## CaBr2 in Fm-3m
r2SCANh results
calculated minimum direct energy gap: 5.014 eV